formula & system & method & remark & result \\
\hline
hydroxylated monoclinic HfO2(-111), with 2.3 terminal OH and 2.3 bridging OH per nm² & reaction Hf(NMe2)4 → Hf(NMe2)3* + NMe2* (Hf(NMe2)4 = tetrakis(dimethylamido)hafnium) at a full inhibitor layer of aniline (bound by aniline + OH* → C6H6N* + H2O; 4.6 per nm²), less one molecule per cell,, 1.31 nm² cell & rev-vdW-DF2//r²SCAN+rVV10 & not checked against measurements; from a constrained structure, not a true saddle & transition-state energy (relative to the separated reactants) 3.75 eV; activation barrier (from the adsorbed state) 4.36 eV; shift of the transition-state energy by the inhibitor (inhibited less uninhibited surface, each at its best site) 5.43 eV \\
bare TiN(100) & reaction [C4H10O3Si]H* + RuO4 → [C4H10O3Si]ORuO2(OH)* at a full inhibitor layer of butyltrihydroxysilane (bound by Si(nBu)(OH)3 → SiC4H11O3* + ½ H2; 5.6 per nm²), 1.78 nm² cell & rev-vdW-DF2//r²SCAN+rVV10 & not checked against measurements & transition-state energy (relative to the separated reactants) 0.70 eV; activation barrier (from the adsorbed state) 1.19 eV; reaction energy (from the separated reactants to the adsorbed products) -1.24 eV \\
amorphous Al2O3 with 7.2 F per nm² & reaction F* + HfCl4 → Cl* + HfFCl3 at a full inhibitor layer of aniline (bound by aniline → aniline*; 0.9 per nm²), 1.11 nm² cell & r²SCAN+rVV10 & not checked against measurements; one patch of a glass that a learned potential made; the slab has a lower form & transition-state energy (relative to the separated reactants) -1.21 eV; activation barrier (from the adsorbed state) 0.23 eV; shift of the transition-state energy by the inhibitor (inhibited less uninhibited surface, each at its best site) -0.48 eV; reaction energy (from the separated reactants to the separated products) 0.01 eV \\
amorphous SiO2 with 4.1 OH per nm² & reaction [C7H5O2]* + HfCl4 → Cl* + [C7H5O2]HfCl3 at a full inhibitor layer of benzoic acid (bound by PhCOOH + OH* → C7H5O2* + H2O; 3.4 per nm²), 1.45 nm² cell & optB88-vdW//r²SCAN+rVV10 & not checked against measurements; an unconfirmed saddle; one patch of a glass that a learned potential made; the slab has a lower form & transition-state energy (relative to the separated reactants) 0.11 eV; activation barrier (from the adsorbed state) 1.16 eV \\
bare W(110) surface & reaction Hf(NMe2)4 → Hf(NMe2)3* + NMe2* (Hf(NMe2)4 = tetrakis(dimethylamido)hafnium) at a full inhibitor layer of CF3C2H4SH (bound by CF3C2H4SH → C3H4SF3* + ½ H2; 6.1 per nm²), 1.48 nm² cell & rev-vdW-DF2//r²SCAN+rVV10 & not checked against measurements; a surface atom is drawn up, over an unknown barrier; from a constrained structure, not a true saddle & transition-state energy (relative to the separated reactants) 9.31 eV; activation barrier (from the adsorbed state) 9.82 eV; shift of the transition-state energy by the inhibitor (inhibited less uninhibited surface, each at its best site) 12.31 eV \\
bare Ru(0001) surface & reaction HfCp2Me2 → C12H15Hf* + H* (by C-H scission; HfCp2Me2 = bis(cyclopentadienyl)dimethylhafnium) at a full inhibitor layer of bis(dimethylamino)dimethylsilane (bound by SiMe2(NMe2)2 → SiC6H17N2* + ½ H2; 1.9 per nm²), less one molecule per cell,, 1.57 nm² cell & optB88-vdW//r²SCAN+rVV10 & not checked against measurements & transition-state energy (relative to the separated reactants) -0.78 eV; activation barrier (from the adsorbed state) 0.44 eV; shift of the transition-state energy by the inhibitor (inhibited less uninhibited surface, each at its best site) 0.19 eV; reaction energy (from the separated reactants to the adsorbed products) -1.55 eV \\
(0001) facet of hexagonal La2O3 bearing 10.0 hydroxyl (OH) groups per square nanometer & reaction [C4H9S]* + MoO2Cl2 → Cl* + [C4H9S]MoO2Cl at a full inhibitor layer of butanethiol (bound by BuSH + OH* → C4H9S* + H2O; 5.8 per nm²), 1.20 nm² cell & optB88-vdW//r²SCAN+rVV10 & not checked against measurements; from a constrained structure, not a true saddle; the constraint may raise the top; the slab has a lower form; the surface has many forms, and lower ones may exist & transition-state energy (relative to the separated reactants) 1.08 eV; activation barrier (from the adsorbed state) 1.46 eV \\
bare Mo(110) surface & reaction [C7H5O2]* + MoO2Cl2 → Cl* + [C7H5O2]MoO2Cl* at a full inhibitor layer of benzoic acid (bound by PhCOOH → C7H5O2* + ½ H2; 2.0 per nm²), 1.54 nm² cell & r²SCAN+rVV10 & not checked against measurements; a lower path may exist; from a constrained structure, not a true saddle; the top may be a constrained point on the way into the layer & transition-state energy (relative to the separated reactants) -0.66 eV \\